We ran r2SCAN on V_Cu⁰ in copper mercury indium telluride (CuHgInTe₃) (No. 20) and found that its change of the net moment by a vacancy is 0.00 μB.

We ran r2SCAN on V_Sn⁰ in intermetallic ScAgSn₂ (No. 123) and found that its change of the net moment by a vacancy is 0.00 μB.

When V_Bi⁰ in bismuth scandium sulfide (Bi₃ScS₆) (No. 148) is calculated with r2SCAN+rVV10, the change of the net moment by a vacancy is 0.83 μB.

When a neutral In vacancy in Pt3In2Bi (Cmcm) is calculated with r2SCAN+rVV10, the change of the net moment by a vacancy is 0.00 μB.

When V_S⁰ in spinel Y₂CdS₄ (No. 227) is calculated with r2SCAN, the change of the net moment by a vacancy is 0.00 μB.

We ran r2SCAN on a neutral O vacancy in La2ZnTiO6 (P21/c) and found that its change of the net moment by a vacancy is 0.00 μB.

We ran r2SCAN on a neutral Al vacancy in Sc2AlSe (Cmcm) and found that its change of the net moment by a vacancy is 0.00 μB.

When a neutral Se vacancy in Zn2GeSe4 (I-42m) is calculated with r2SCAN+rVV10, the change of the net moment by a vacancy is 0.00 μB.

We ran r2SCAN+U on V_Mn⁰ in manganese tantalum oxide (Mn₄Ta₂O₉) (No. 165) and found that its change of the net moment by a vacancy is 3 μB.

When V_O⁰ in B2 Ni5 O10 Zr1 (No. 26) is calculated with r2SCAN+U, the change of the net moment by a vacancy is 0.00 μB.

We ran r2SCAN on V_Cu⁰ in rubidium copper tantalum telluride (RbCu₂TaTe₄) (No. 40) and found that its change of the net moment by a vacancy is 0.00 μB.

When a neutral O vacancy in Sr3LaCr2Mo2O12 (Pm) is calculated with r2SCAN, the change of the net moment by a vacancy is 0.00 μB.

We ran r2SCAN on V_Sr⁰ in strontium palladium germanide (Sr₂PdGe) (No. 38) and found that its change of the net moment by a vacancy is 0.00 μB.

We ran r2SCAN on V_O⁰ in barium niobium oxide (BaNb₄O₁₁) (No. 182) and found that its change of the net moment by a vacancy is 0.00 μB.

When V_Cr⁰ in Cr1 Mn3 O16 P4 (No. 6) is calculated with r2SCAN+U, the change of the net moment by a vacancy is 3.96 μB.

We ran r2SCAN+rVV10 on a neutral Ag vacancy in YAg3Te3 (R-3) and found that its change of the net moment by a vacancy is 0.00 μB.

When a neutral Si vacancy in Cu2BeSiTe4 (I-4) is calculated with r2SCAN+rVV10, the change of the net moment by a vacancy is 0.00 μB.

When V_In⁰ in Cu2 In2 S3 Te1 (No. 5) is calculated with r2SCAN, the change of the net moment by a vacancy is 0.00 μB.

When Vac_O⁰ in A-site-ordered perovskite CaPd₃V₄O₁₂ is calculated with r2SCAN, the change of the net moment by a vacancy is 0.00 μB.

We ran r2SCAN+rVV10 on V_O⁰ in kusachiite (copper bismuth oxide) and found that its change of the net moment by a vacancy is 0.00 μB.

We ran r2SCAN on V_Zn⁰ in intermetallic HfPtZn₂ (No. 63) and found that its change of the net moment by a vacancy is 0.00 μB.

We ran r2SCAN+rVV10 on V_Te⁰ in Bi1 Ge1 Te3 (No. 162) and found that its change of the net moment by a vacancy is 0.00 μB.

We ran r2SCAN on V_O⁰ in strontium rhodium hafnium oxide (Sr₂RhHfO₆) (No. 14) and found that its change of the net moment by a vacancy is -2.02 μB.

When V_Y⁰ in intermetallic YPtGa₃ (No. 107) is calculated with r2SCAN, the change of the net moment by a vacancy is 0.00 μB.